trigonal PtS2 in P-3m1, two-dimensional structure, 3-layer stack; PBE+D3(BJ); E_vac − E_VBM 5.40 eV
Pt2GeSi in Pmma, (100) surface, 4.9 Å film; r2SCAN meta-GGA; D(E) averaged from about 0.2 eV below to about 0.2 eV above EF 0.148 states/eV per atom
rhombohedral ordered Cd0.6Zn0.4S0.6Se0.4 in R3m; DFT (PBE) (remark: doubtful: it includes the strain energy of another functional's geometry); ΔEf -0.65 eV/atom
orthorhombic WCoP in Pnma, (001) surface plane, d_slab = 13.4 Å; revPBE; E_vac − EF 3.92 eV
orthorhombic AlInSbBi in Pmm2; DFT-LDA; D(E) averaged from about 0.4 eV below to about 0.4 eV above EF 0.279 states/eV per atom
anatase TiO2 in I41/amd, (110) surface plane, d_slab = 4.0 Å; DFT (PBE); surface energy σ 1.41 J/m^2; vs experiment: TiO2 (anatase, I41/amd): mean surface energy 0.74 J/m² (anhydrous surface)
monoclinic Cu3In2ScO6 in C2/m; DFT (PBEsol); volume 13.4 Å³ per atom
monoclinic ordered Cd0.5Mg0.375Zn0.125Se0.375Te0.625 in Pm; PW91 (remark: doubtful: it includes the strain energy of another functional's geometry); ΔE_mix vs. Pm Cd4Zn4Se3Te5 and Pm Cd4Mg4Se3Te5 8.219 meV/atom